Simulation summary

| Crystal | Symmetry | System | Method | Result |
|---|---|---|---|---|
| Ba3MnVO8 | R-3m, No. 166 | random mixed crystal | r2SCAN+U | mean first-shell distance R for Mn–O pairs 1.69 angstrom; mean first-shell distance R for V–O pairs 1.71 angstrom |
| Cu2Zn0.625Mg0.375SiS4 | Pmn21, No. 31 | random mixed crystal | r2SCAN | mean first-shell distance R for Zn–S pairs 2.36 angstrom; mean first-shell distance R for Mg–S pairs 2.45 angstrom |
| Ag0.267Pb0.733Te | Fm-3m, No. 225 | random mixed crystal | r2SCAN+rVV10 | mean first-shell distance R for Pb–Te pairs 3.20 angstrom; mean first-shell distance R for Ag–Te pairs 3.05 angstrom |
| ZnO0.077S0.923 | F-43m, No. 216 | random mixed crystal | r2SCAN | mean first-shell distance R for Zn–S pairs 2.33 angstrom; mean first-shell distance R for Zn–O pairs 2.04 angstrom |
| Nb2Al0.25Ga0.75C | P63/mmc, No. 194 | random mixed crystal | r2SCAN | mean first-shell distance R for Nb–Al pairs 2.84 angstrom; mean first-shell distance R for Nb–Ga pairs 2.84 angstrom; average first-neighbour Al–Al interatomic distance 3.11 angstrom; mean first-shell distance R for Al–Ga pairs 3.12 angstrom; average first-neighbour Ga–Ga interatomic distance 3.14 angstrom |
| Ti0.238V0.762Te2 | C2/m, No. 12 | random mixed crystal | r2SCAN+rVV10 | mean first-shell distance R for V–Te pairs 2.72 angstrom; mean first-shell distance R for Ti–Te pairs 2.75 angstrom |
| Ga0.75In1.25O3 | R-3c, No. 167 | random mixed crystal | r2SCAN | mean first-shell distance R for In–O pairs 2.18 angstrom; mean first-shell distance R for Ga–O pairs 2.05 angstrom |
| Al0.867Mn0.133As | F-43m | random alloy | r2SCAN | mean first-shell distance R for Al–As pairs 2.46 angstrom; mean first-shell distance R for Mn–As pairs 2.48 angstrom |
| Fe0.5Ni0.5Si | P213 | random alloy | r2SCAN | average first-neighbour Fe–Fe interatomic distance 2.74 angstrom; mean first-shell distance R for Fe–Ni pairs 2.72 angstrom; mean first-shell distance R for Fe–Si pairs 2.35 angstrom; average first-neighbour Ni–Ni interatomic distance 2.69 angstrom; mean first-shell distance R for Ni–Si pairs 2.39 angstrom |
| In0.278Bi1.722Se3 | R-3m, No. 166 | random mixed crystal | r2SCAN+rVV10 | mean first-shell distance R for Bi–Se pairs 2.96 angstrom; mean first-shell distance R for In–Se pairs 2.82 angstrom |
| Sn0.125Hf0.875O2 | P21/c, No. 14 | random mixed crystal | r2SCAN | mean first-shell distance R for Hf–O pairs 2.15 angstrom; mean first-shell distance R for Sn–O pairs 2.15 angstrom |
| La2Cu0.25Pd0.75O4 | I4/mmm, No. 139 | random mixed crystal | r2SCAN | mean first-shell distance R for Cu–O pairs 1.98 angstrom; mean first-shell distance R for Pd–O pairs 2.06 angstrom |